{"formula": "bulk SnF4", "sg": "I4/mmm", "case": "etch reaction SnF4(s) + 2 CF3COOH(g) → SnF2(CF3COO)2(g) + 2 HF(g)", "xc": "rev-vdW-DF2//r2SCAN+rVV10", "remark": "only r2SCAN+rVV10 has a lab check's verdict", "ΔE_rxn per atom removed (overall reaction) [eV]": 1.24}
{"formula": "MgO", "case": "vacant oxygen site complexed with a gallium dopant on a magnesium site, charge -1, atom: O with 5 Mg at 1.96 to 2.09 Å and 1 Ga at 2.49 Å, 2.5 Å from the defect", "xc": "r2SCAN ΔSCF", "remark": "such values missed their lab check; less sure, as charge may have moved towards the hole", "binding-energy shift of the O 1s photoemission peak from its position in the defect-free material [eV]": -1.47, "final-state contribution to the O 1s core-level shift relative to the perfect crystal [eV]": -0.53}
{"formula": "ferroelectric orthorhombic HfO2", "case": "vacant oxygen site complexed with a silicon dopant on a hafnium site, charge state +2, 3-fold coordinated O site, C1 symmetry", "xc": "HSE06 at r2SCAN's lattice", "remark": "the structure may be metastable in r2SCAN", "average distance between the defect Si atom and 4 neighboring O atoms [angstrom]": 1.678}
{"formula": "indium gallium oxide (amorphous, 1 In per 1 Ga)", "case": "In atom (neighbours O at 2.07, 2.07, 2.10 and 2.19 Å; H at 1.90 Å; nearest metal Ga at 3.29 Å; 1.9 Å from the defect) at an O vacancy holding two H (charge 0; as two H on metals; the missing O was bonded to 3 In and 1 Ga; nearest metals In at 1.9 Å, In at 2.1 Å, Ga at 2.4 Å, In at 2.5 Å and In at 3.9 Å)", "xc": "LAK ΔSCF on r2SCAN geometries", "remark": "not checked against measurements; a learned potential made the glass", "In 3d binding energy relative to the average for indium in the defect-free film [eV]": 0.07}
{"formula": "low-cristobalite SiO2(101) with 4.9 single silanol groups per square nanometre", "case": "reaction O-VCl3* + NH3 → O-VCl2(NH2)* + HCl (co-reactant's ligand exchange; following O-H* + VCl4 → O-VCl3* + HCl; the grafted V is bonded to one O and one OH of the surface), 1.63 nm² slab cell", "xc": "r2SCAN+rVV10", "d(V–N) at the TS (bond formed) [angstrom]": 1.90, "d(H–O) at the TS (bond formed) [angstrom]": 1.03, "d(H–Cl) at the TS (bond formed) [angstrom]": 1.44, "R(N-H) in the transition-state geometry, bond broken [angstrom]": 1.68, "R(O-H) in the transition-state geometry, bond broken [angstrom]": 1.36, "R(V-Cl) in the transition-state geometry, bond broken [angstrom]": 2.59}
{"formula": "hexagonal La2O3", "sg": "P-3m1", "case": "Si on La's site next to a vacancy of O, charge +2, spin 1/2, on the O site with 6 La at a mean 2.73 Å, about Cs symmetry, nucleus: La with 6 O at 2.32 to 2.70 Å, 4.14 Å from the atom with the most spin, mean of 2 alike", "xc": "HSE", "remark": "the isotropic part lacks core polarization", "smallest-magnitude principal value of the HFC tensor A(¹³⁹La) [MHz]": 91.0, "¹³⁹La A-tensor principal component (intermediate in magnitude) [MHz]": 92.4, "eigenvalue of the ¹³⁹La hyperfine interaction tensor with the largest absolute value [MHz]": 139}
{"formula": "single adatom of Si on a one-layer-thick MoTe2 sheet", "xc": "GGA-PBEsol", "remark": "the same calculation in r2SCAN+rVV10 missed its lab check on barriers; assumes that the spin changes freely along the path; functionals disagree on its spin", "minimum activation energy for surface diffusion by hopping [eV]": 0.109}
{"formula": "diamond cubic Si", "sg": "Fd-3m", "case": "Pt on Si's site next to Se on Si's site, charge +2", "xc": "r²SCAN", "remark": "such values missed their lab check; one k-point can split like atoms by about 0.3 eV; the frozen core may make Si's shifts 10 to 20% too large", "mean initial-state Si 2p binding energy shift of 3 atoms at 3.0 Å from the defect centre, relative to the pristine crystal [eV]": 1.32, "mean initial-state Si 2p binding energy shift of 3 atoms at 3.1 Å from the defect centre, relative to the pristine crystal [eV]": 0.85, "mean initial-state Si 2p binding energy shift of 7 atoms at 4.0 Å from the defect centre, relative to the pristine crystal [eV]": 0.59, "mean initial-state Si 2p binding energy shift of 3 atoms at 4.8 Å from the defect centre, relative to the pristine crystal [eV]": 0.49}